{"compound": "Hf2RuSi2", "space_group": "C2/m", "system": "(010) surface, 6.0 Å thick", "method": "HISS", "workfunction [eV]": 4.30}
{"compound": "AuSn5Sb4", "space_group": "I4/mmm", "system": "(100) surface, 6.4 Å thick", "method": "SG4", "theoretical energy band gap [eV]": 0.00}